Simulation summary

Compound	Case	Method	Result
Sr-doped polar orthorhombic Hf₀.₅Zr₀.₅O₂ (Pca2₁) with Sr on 3.12% of cation sites and charge-compensating vacancies on 1.56% of O sites	ε_xx = ε_yy = +3% referred to the polar phase's (111) plane, this phase's own lowest-energy orientation, one SQS realization, Zr₁₆Hf₁₅SrO₆₃	r2SCAN+rVV10	unit-cell volume per cation site 34.88 Å^3; σ_in-plane, mean (+ tensile, − compressive) 8.3 GPa
polar orthorhombic (Pca21) ZrO2 with Al on 3.12% of the cation sites and Cl on 1.56% of the anion sites	stress-free, one quasi-random Zr31AlO63Cl cell, uniform polarization reversal with oxygen crossing the cation planes, through Pbcm	r2SCAN+rVV10	cell volume per cation at the saddle point 33.15 Å^3; theoretical E_g (at the transition state) 4.27 eV
zinc blende GaN with Li on 12.5% of the cation sites and Zr on 25% of the cation sites	stress-free, one quasi-random Ga30Zr12Li6N48 cell	r2SCAN+rVV10	unit-cell volume per cation site 24.78 Å^3
wurtzite GaN with Be on 8.33% of the cation sites and Ge on 8.33% of the cation sites	stress-free, one quasi-random Ga40Be4Ge4N48 cell, uniform polarization reversal through the layered hexagonal structure	r2SCAN+rVV10	cell volume per cation at the saddle point 21.72 Å^3; c/a ratio at the transition state 1.462; theoretical E_g (at the transition state) 1.77 eV